{"formula": "polar orthorhombic ZrO2 (space group Pca2_1) with 3.12% of the cations replaced by Sr and 6.25% by Nb", "case": "stress-free, one quasi-random Zr29Nb2SrO64 cell, single domain, axis 1 the long one and 3 along the polarization as counted from fluorite", "xc": "r2SCAN+rVV10", "remark": "not checked against measurements", "piezo coefficient d33 [pm/V]": -2.7, "piezo coefficient d31 [pm/V]": -3.5, "piezo coefficient d32 [pm/V]": -3.2, "piezo coefficient d15 [pm/V]": -2.8, "piezo coefficient d24 [pm/V]": 9.8, "piezoelectric strain coefficient d33,f of a laterally clamped film, along c [pm/V]": -4.83}